crystal  symmetry  case  method  remark  result
chalcopyrite cadmium tin phosphide  -  P antisite on the Cd site  r²SCAN+rVV10 with HSE06 band edges  -  (+3/+2) level relative to the valence band maximum 0.05 eV; (+3/+2) level's depth below the conduction band minimum 1.15 eV; (+2/+1) level relative to the valence band maximum 0.27 eV; (+2/+1) level's depth below the conduction band minimum 0.93 eV; (+1/0) level relative to the valence band maximum 1.02 eV; donor ionization energy (+1/0) 0.18 eV
RhSF  P3m1, #156  N atom occupying a S lattice site  HSE06  -  (+1/0) level relative to the valence band maximum 0.25 eV; donor ionization energy (+1/0) 1.80 eV; acceptor ionization energy (0/-1) 1.73 eV; (0/-1) level's depth below the conduction band minimum 0.32 eV
CuSrTeF  P4/nmm, #129  Tb atom occupying a Sr lattice site  r²SCAN with HSE06 band edges  4f levels left out  (+1/0) level relative to the valence band maximum 1.62 eV; donor ionization energy (+1/0) 0.92 eV; acceptor ionization energy (0/-1) 1.99 eV; (0/-1) level's depth below the conduction band minimum 0.56 eV
ZnAg2SiS4  Pmn21, #31  Zn antisite on the Si site  r²SCAN with HSE06 band edges  -  acceptor ionization energy (0/-1) 0.70 eV; (0/-1) level's depth below the conduction band minimum 1.84 eV; (-1/-2) level relative to the valence band maximum 1.11 eV; (-1/-2) level's depth below the conduction band minimum 1.43 eV
alpha-quartz SiO2  P3221  C on O's site next to F on O's site  PBE0  the host may rearrange around C_O–F_O(+3); C_O–F_O(+3) may not be converged; C_O–F_O(+1) has rearranged away from the named sites  (+3/+1) level relative to the valence band maximum 1.45 eV
fergusonite lutetium niobate  -  H interstitial defect  DD-RSH-CAM  -  (+1/0) level relative to the valence band maximum 4.59 eV; donor ionization energy (+1/0) 1.70 eV; acceptor ionization energy (0/-1) 5.01 eV; (0/-1) level's depth below the conduction band minimum 1.29 eV
Be4Te3Se  P-4m2, #115  I atom occupying a Te lattice site, Wyckoff position 2f (0.5, 0.5, 0.26)  HSE06  -  (+1/-1) level relative to the valence band maximum 2.26 eV; (+1/-1) level's depth below the conduction band minimum 0.36 eV
wurtzite BeO  P63mc  interstitial H next to interstitial H  HSE06  -  (+2/0) level relative to the valence band maximum 3.99 eV; (+2/0) level's depth below the conduction band minimum 5.59 eV; (0/-2) level relative to the valence band maximum 6.91 eV; (0/-2) level's depth below the conduction band minimum 2.67 eV
Sc5YN6  C2/m, #12  Sc vacancy, Wyckoff site 4g, x = 0, y = 0.33, z = 0  r²SCAN with HSE06 band edges  -  (+3/-3) level relative to the valence band maximum 0.22 eV; (+3/-3) level's depth below the conduction band minimum 0.73 eV
cubic dysprosia  -  Ga atom occupying a Dy lattice site, on the 8a site, fractional coordinates 0, 0, 0  r²SCAN with HSE06 band edges  4f levels left out  (+1/0) level relative to the valence band maximum 0.89 eV; donor ionization energy (+1/0) 4.60 eV; (0/-2) level relative to the valence band maximum 4.61 eV; (0/-2) level's depth below the conduction band minimum 0.88 eV
monoclinic ZrO2  P21/c  Ca on Zr's site next to Ga on Zr's site  HSE06  the host may rearrange around Ca_Zr–Ga_Zr(-1)  (-1/-3) level relative to the valence band maximum 1.84 eV; (-1/-3) level's depth below the conduction band minimum 3.37 eV
ferroelectric orthorhombic hafnia  -  Mg atom occupying a Hf lattice site next to a H interstitial defect  HSE06  the host may rearrange around Mg_Hf–H_i(+2); a lower state of Mg_Hf–H_i(+2) may be missing; the host may rearrange around Mg_Hf–H_i(+1)  (+2/+1) level relative to the valence band maximum 0.50 eV; (+2/+1) level's depth below the conduction band minimum 5.58 eV
MgAg2GeS4  I-4, #82  Ag antisite on the Mg site  DD-RSH-CAM  further charges may be stable  acceptor ionization energy (0/-1) 0.82 eV; (0/-1) level's depth below the conduction band minimum 2.26 eV
triclinic ruthenium tetraphosphide  -  Si atom occupying a P lattice site, Wyckoff site 2i, x = 0.21, y = 0.7, z = 0.88  r²SCAN with HSE06 band edges  -  acceptor ionization energy (0/-1) 0.14 eV; (0/-1) level's depth below the conduction band minimum 1.79 eV
Bi2DyO4I  P4/mmm, #123  N atom occupying an O lattice site  r²SCAN with HSE06 band edges  4f levels left out  (+3/+2) level relative to the valence band maximum 0.40 eV; (+3/+2) level's depth below the conduction band minimum 1.77 eV; acceptor ionization energy (0/-1) 0.92 eV; (0/-1) level's depth below the conduction band minimum 1.25 eV
wurtzite zinc oxide  P63mc, #186  Al atom occupying a Zn lattice site next to an O vacancy  PBE0  -  (+3/+1) level relative to the valence band maximum 2.00 eV
Ag5LaBa2S6  C2/m, #12  Zr atom occupying a La lattice site  r²SCAN with HSE06 band edges  further charges may be stable  (+1/0) level relative to the valence band maximum 1.62 eV; donor ionization energy (+1/0) 0.63 eV
wurtzite gallium nitride  P63mc, #186  C atom occupying a Ga lattice site next to a Sn atom occupying a Ga lattice site  HSE06  -  (+2/0) level relative to the valence band maximum 2.17 eV; (+2/0) level's depth below the conduction band minimum 1.03 eV
HfTiO4  I-4m2  Hf vacancy  HSE06  further charges may be stable; By its imaginary polar vibration the perfect crystal would distort at 0 K, and these numbers are for the undistorted form  (+2/+1) level relative to the valence band maximum 0.94 eV; (+2/+1) level's depth below the conduction band minimum 2.82 eV; (+1/-4) level relative to the valence band maximum 1.37 eV; (+1/-4) level's depth below the conduction band minimum 2.40 eV
low-temperature WLa2O6  -  H interstitial defect  HSE06  -  (+1/-1) level relative to the valence band maximum 3.65 eV; (+1/-1) level's depth below the conduction band minimum 1.10 eV
SrSi7N10  Pc, #7  Al atom occupying a Si lattice site, on the 2a site, fractional coordinates 0.1, 0.38, 0.36  r²SCAN with HSE06 band edges  further charges may be stable  acceptor ionization energy (0/-1) 1.29 eV; (0/-1) level's depth below the conduction band minimum 4.03 eV
CdGa4Sb4Se  R3m  interstitial H  r²SCAN+rVV10 with HSE06 band edges  -  (+1/-1) level relative to the valence band maximum 0.32 eV; (+1/-1) level's depth below the conduction band minimum 0.48 eV
cesium tetrathioarsenate  Pnma, #62  As vacancy  HSE06  -  (+3/+2) level relative to the valence band maximum 0.03 eV; (+3/+2) level's depth below the conduction band minimum 3.44 eV; (+2/+1) level relative to the valence band maximum 0.05 eV; (+2/+1) level's depth below the conduction band minimum 3.42 eV; (+1/-1) level relative to the valence band maximum 2.48 eV; (+1/-1) level's depth below the conduction band minimum 0.99 eV
Ba3(PO4)2  R-3m  N on O's site, site 18h at 0.15 0.85 0.57  HSE06  -  (+1/0) level relative to the valence band maximum 1.17 eV; donor ionization energy (+1/0) 5.83 eV; acceptor ionization energy (0/-1) 2.76 eV; (0/-1) level's depth below the conduction band minimum 4.24 eV
Sr5P8  C2/m, #12  P vacancy, Wyckoff site 4i, x = 0.45, y = 0, z = 0.34  DD-RSH-CAM  further charges may be stable  (+2/+1) level relative to the valence band maximum 0.05 eV; (+2/+1) level's depth below the conduction band minimum 1.94 eV; (+1/-1) level relative to the valence band maximum 1.88 eV; (+1/-1) level's depth below the conduction band minimum 0.10 eV
AgCuZnSiTe4  I-4  Al on Zn's site  HSE06  further charges may be stable  (+1/0) level relative to the valence band maximum 0.97 eV; donor ionization energy (+1/0) 0.01 eV
β-Mg2P2O7  C2/m  S on O's site, site 8j at 0.23 0.15 0.22  r²SCAN with HSE06 band edges  further charges may be stable  (+2/+1) level relative to the valence band maximum 1.40 eV; (+2/+1) level's depth below the conduction band minimum 6.10 eV; (+1/0) level relative to the valence band maximum 1.74 eV; donor ionization energy (+1/0) 5.75 eV
Ti4Sr3BaO12  P4/mmm, #123  Ti vacancy, 2h site at (0.5, 0.5, 0.13)  r²SCAN with HSE06 band edges  By its imaginary polar vibration the perfect crystal would distort at 0 K, and these numbers are for the undistorted form  (+2/+1) level relative to the valence band maximum 0.55 eV; (+2/+1) level's depth below the conduction band minimum 2.74 eV; (+1/0) level relative to the valence band maximum 1.08 eV; donor ionization energy (+1/0) 2.21 eV; (0/-4) level relative to the valence band maximum 1.19 eV; (0/-4) level's depth below the conduction band minimum 2.09 eV
RhZrSb  F-43m, #216  C atom occupying a Sb lattice site  HSE06  further charges may be stable  (+3/+1) level relative to the valence band maximum 0.09 eV; (+3/+1) level's depth below the conduction band minimum 1.45 eV; (+1/0) level relative to the valence band maximum 0.24 eV; donor ionization energy (+1/0) 1.30 eV; acceptor ionization energy (0/-1) 0.27 eV; (0/-1) level's depth below the conduction band minimum 1.27 eV
HZO  Pc, #7  Sc atom occupying a Hf lattice site next to a H interstitial defect, ordered alloy  r2SCAN  -  (+1/0) level relative to the valence band maximum -0.09 eV; (0/-2) level relative to the valence band maximum 3.40 eV
In2Sc4O9  P-3c1, #165  O vacancy, Wyckoff position 6f (0.31, 0, 0.25)  DD-RSH-CAM  further charges may be stable  (+2/+1) level relative to the valence band maximum 3.89 eV; (+2/+1) level's depth below the conduction band minimum 2.62 eV; (+1/0) level relative to the valence band maximum 4.26 eV; donor ionization energy (+1/0) 2.25 eV; (0/-2) level relative to the valence band maximum 6.07 eV; (0/-2) level's depth below the conduction band minimum 0.44 eV
MgMo3S4  P-1  Mo vacancy, site 2i at 0.46 0.1 0.77  r²SCAN with HSE06 band edges  further charges may be stable  acceptor ionization energy (0/-1) 0.83 eV; (0/-1) level's depth below the conduction band minimum 1.06 eV; (-1/-2) level relative to the valence band maximum 1.46 eV; (-1/-2) level's depth below the conduction band minimum 0.43 eV; (-2/-3) level relative to the valence band maximum 1.89 eV; (-2/-3) level's depth below the conduction band minimum 0.00 eV